DFT results

Task: estimate the PET-MAD-S 1.6 (machine-learned potential) result for TlLiHgTe2 (I-4m2).
Answer: E_f -0.5 eV/atom

Q: What does GGA-PBEsol give for YSb (P4/mmm) (remark: doubtful)?
A: The E_f is -0.9 eV/atom.
Measurements on YSb (NaCl type, Fm-3m) find a formation enthalpy of -50 kcal/mol.

Q: What does HSE give for MgAu5Sn (P4/mmm)?
A: The E_f is -0.2 eV/atom.

Task: estimate the HSE result for Sr2Pd3CuBi4 (P-4m2).
Answer: E_f -0.6 eV/atom

Q: What does SevenNet-0+D3(BJ) (machine-learned potential) give for C8H10INO (P-1)?
A: The E_f is -0.3 eV/atom.

Task: estimate the HSE result for Mg2PbHg4Se7 (R3m).
Answer: E_f -0.6 eV/atom

Q: What does MACE-MPA-0 (machine-learned potential) give for La3Y5ScGa6 (F222)?
A: The E_f is -0.4 eV/atom.

Q: What does r²SCAN give for HfTi2SiO8 (Immm)?
A: The E_f is -3.3 eV/atom.